Simulation summary

Formula  Space group  Case  Functional  Result  experiment
Sr3W2O9  R-3c  -  GGA-PBE  calculated band gap E_g 3.31 eV  -
CdI2-type tin(IV) selenide  -  (0001) biaxial strain, ε_∥ = +2.4%, ε_⊥ = 0  PBE+D3(BJ)  calculated band gap E_g 0.31 eV  unstrained SnSe2 (trigonal, P-3m1): band gap 0.97 eV
NaCl-type titanium(II) sulfide  -  -  MACE-MPA-0 (machine-learned potential)  ΔE relative to R-3m 163.5 meV/atom  -
cubic Sr3AsCl3  No. 221  -  GGA-PBEsol  softest optical mode frequency at q = 0 (negative if unstable) 59.84 cm⁻¹; average high-frequency dielectric constant 4.517; polarization-averaged long-wavelength refractive index 2.125; birefringence (n_e − n_o) 0.000  -
gallium(III) phosphide  -  -  PBE+D3(BJ)  ν_H 0.256; Vickers hardness (empirical model) 7.592 GPa; longitudinal wave velocity of the polycrystalline aggregate 6.151 km s⁻¹; S-wave velocity of the polycrystalline material 3.525 km s⁻¹; Debye temperature from elastic constants 424.9 K  Poisson's ratio 0.31 (single crystal), Vickers hardness 960 kgf/mm² (zincblende, single crystal, microhardness, square-based pyramid), longitudinal speed of sound 6.3 km/s, transverse speed of sound 3.75 km/s, Debye temperature 446 K (300 K)
Sn2ZrHfS8  -  two-dimensional crystal  r²SCAN  m_h* (harmonic average over directions) 0.379 m_0  -
orthorhombic YLaTe6  No. 38  -  PBE+D3(BJ)  cell parameter a 4.319 Å; unit cell dimension b 4.317 Å; unit-cell parameter c 25.64 Å; theoretical density 6.900 g cm⁻³; ⟨d_NN⟩ 3.122 Å; min. La–1NN distance 3.216 Å  -
Ca2MnVO6  P4/mmm  -  PET-OMat-S (machine-learned potential)  V/N 11.3 Å^3/atom  -